r²SCAN+rVV10 predicts that Co substituting for Cr (site 1 of 2) in HfNb2Cr2N5 (R3m) (1 in 8) has a largest single-site spin moment (m_max) of 2.522 Bohr magnetons.
BEEF-vdW gives a neutral H interstitial in Pd3S8 (R-3) (33-atom cell, S-rich) (remark: doubtful: it includes the strain energy of another functional's geometry) a ΔEf of 0.55 eV.
r2SCAN meta-GGA predicts that tavorite LiNiSO4F has a largest single-site spin moment (m_max) of 1.731 Bohr magnetons.
r2SCAN meta-GGA predicts that Sr4O2TeSe (Amm2) has an effective mass of electrons of 0.33 m_e.